DFT results

Formula & Case & Method & Remark & Optical effective mass along the c axis (undoped host, rigid bands, same electron concentration) [mₑ] & Optical effective mass normal to c of the undoped host at the same electron density in the rigid-band approximation [mₑ] \\
\hline
Zn₂SnO₄ (P₄₁₂₂):Ti_Zn 6.25%, 1.5×10²¹ cm⁻³ & periodic array of neutral dopants, site beside 6 O, at the undoped r2SCAN lattice, site symmetry 2, no spin-orbit coupling & HSE06 on r²SCAN geometries & this method missed its lab check & 0.449 & 0.457 \\
crystalline InGaZnO₄ (R3m) at a substitutional P doping level of 1.4×10²¹/cm³ (Ga-site fraction 11.1%) & crystal with Ga and Zn in separate layers, periodic array of neutral dopants, at the undoped r2SCAN lattice, site symmetry m, no spin-orbit coupling & LAK on r²SCAN geometries & the same calculation in HSE06 missed its lab check; another form is close in energy, and other methods may prefer it & 0.957 & 0.535 \\
InAlP2 (P-4m2) with Si on 6.25% of the Al sites (6.8×10²⁰ cm⁻³) & ordered alloy, periodic array of neutral dopants, at the undoped r2SCAN lattice, no spin-orbit coupling & LAK on r²SCAN geometries & the same calculation in HSE06 missed its lab check & 0.363 & 0.534 \\
Cl-substituted α-Ga₂O₃ (R-3c, 1.04% Cl on the O site, 6.5×10²⁰ cm⁻³) & periodic array of neutral dopants, at the undoped r2SCAN lattice, no spin-orbit coupling & r²SCAN & the same calculation in HSE06 missed its lab check & 0.385 & 0.368 \\